DFT results

- tetragonal Ti3Sn(1 0 0) surface in I4/mmm, 8.0 Å slab: DFT (PBEsol) work function 4.11 eV
- tetragonal Ti2NbCN2(1 1 0) surface in I4/mmm, 8.6 Å slab: DFT (PBEsol) surface energy 1.54 J/m²